First-principles data

a-Al–La–Si–O (29.1 at.% Al, 6.7 at.% La, 3.5 at.% Si and 60.7 at.% O) | r²SCAN (remark: a learned potential made the glass) | ε(0): 10.452